[r²SCAN with HSE06's shift] amorphous hafnium silicon aluminum oxide (Si/(Hf+Si+Al) = 0.3, Al/(Hf+Si+Al) = 0.27) (remark: a learned potential made the glass): calculated Tauc gap = 5.85 eV, optical constant n at 633 nm = 1.797
[r²SCAN with HSE06's shift] a-SiCaON (31.8 at.% Si, 7.9 at.% Ca, 38 at.% O and 22.3 at.% N) (remark: a learned potential made the glass): calculated Tauc gap = 5.39 eV, optical constant n at 633 nm = 1.735
[r²SCAN with HSE06's shift] amorphous Si67Al33 oxynitride with 25% N (remark: a learned potential made the glass): calculated Tauc gap = 5.82 eV, optical constant n at 633 nm = 1.687
[r²SCAN with HSE06's shift] amorphous Ge46Ga12Sb11Se31 (remark: a learned potential made the glass; this method failed a lab check: Tauc gap, between like materials): calculated Tauc gap = 0.589 eV
[r²SCAN with HSE06's shift] a-HfSiON (24.6 at.% Hf, 13.2 at.% Si, 35.5 at.% O and 26.7 at.% N) (remark: a learned potential made the glass): calculated Tauc gap = 3.79 eV, optical constant n at 633 nm = 2.207
[r²SCAN with HSE06's shift] a-Ge–Si–S (21 at.% Ge, 18 at.% Si and 61 at.% S) (remark: a learned potential made the glass; this method failed a lab check: Tauc gap, between like materials): calculated Tauc gap = 2.38 eV
[r²SCAN with HSE06's shift] amorphous Al53Si40B7 oxynitride with 13% N (remark: a learned potential made the glass): calculated Tauc gap = 5.89 eV, optical constant n at 633 nm = 1.659
[r²SCAN with HSE06's shift] amorphous hafnium titanium lanthanum oxide (Ti/(Hf+Ti+La) = 0.45, La/(Hf+Ti+La) = 0.05) (remark: a learned potential made the glass): calculated Tauc gap = 4.20 eV, optical constant n at 633 nm = 2.216
[r²SCAN with HSE06's shift] amorphous boron sodium silicon oxide (Na/(B+Na+Si) = 0.3, Si/(B+Na+Si) = 0.3) (remark: a learned potential made the glass): calculated Tauc gap = 6.60 eV, optical constant n at 633 nm = 1.484
[r²SCAN with HSE06's shift] amorphous zirconium hafnium niobium oxide (Hf/(Zr+Hf+Nb) = 0.39, Nb/(Zr+Hf+Nb) = 0.2) (remark: a learned potential made the glass): calculated Tauc gap = 4.38 eV, optical constant n at 633 nm = 2.190
[r²SCAN with HSE06's shift] amorphous Si83Zr17 oxide (remark: a learned potential made the glass): calculated Tauc gap = 5.98 eV, optical constant n at 633 nm = 1.564
[r²SCAN with HSE06's shift] amorphous Al87Mg13 oxide (remark: a learned potential made the glass): calculated Tauc gap = 5.37 eV, optical constant n at 633 nm = 1.661